When NbPt2 (space group I4/mmm, #139) is calculated with PBEsol, the density of states within about 0.2 eV of the Fermi level is 0.480 states/eV per atom, the mean Fermi velocity is 4.661 10⁵ m/s, the shear modulus (Hill average) is 70.15 GPa, the Young's modulus (Hill average) is 193.2 GPa, the elastic constant C11 is 303.3 GPa and the elastic constant C12 is 283.3 GPa.
We ran HSE06 on Ag substituting for Ni in Ni2Cu4Al9 (space group P-3m1) (1 in 6) and found that its density of states within about 0.4 eV of the Fermi level is 0.190 states/eV per atom.
We ran HSE06 on the (110) surface of Y2CoZn (space group Fm-3m, #225) (film thickness 12.0 Å) and found that its calculated band gap is 0.00 eV.
We ran HSE06 on the neutral point defect Va_C (next to 1 Fe) in Y2FeC2 (space group C2/m, #12) (30 atoms per supercell, pure elements as reference) (remark: doubtful: it includes the strain energy of another functional's geometry) and found that its formation energy is 0.85 eV.
When the (001) surface of CaBi2O4 (space group C2/m, #12) (film thickness 12.2 Å) is calculated with HSE03, the electron affinity is 3.12 eV.
We ran optB88-vdW on the (10-10) surface of Mg3Y2Au4 (space group P-3m1, #164) (film thickness 8.2 Å) (remark: doubtful: it includes the strain energy of another functional's geometry) and found that its surface energy is 1.29 J/m2.
We ran HSE06 on BeZnGe2As4 (space group I-4, #82) and found that its hole mass (harmonic mean over directions) is 0.172 m_e.
We ran vdW-DF-C09 on MgPb2I6 (space group C2/m, #12) (remark: doubtful: it includes the strain energy of another functional's geometry) and found that its formation energy is -1.19 eV/atom.
We ran rVV10 on the point defect Zr_Hf in ScHfTe4 (space group P2/m, #10) (1 out of 4) and found that its substitution energy is -0.21 eV.
We ran TASK on the (010) surface of Ba2HgPSb (space group P21/m, #11) (film thickness 11.7 Å) and found that its ionization potential is 3.47 eV.
When a two-dimensional crystal of Na2HfI6 (space group R-3, #148) (number of layers: 2) is calculated with LDA, the electron affinity is 4.39 eV.
We ran MACE-MPA-0 (machine-learned potential) on BaMnFeP2 (space group I-4m2, #119) (remark: without LO-TO splitting) and found that its highest zone-center phonon is 334 cm-1.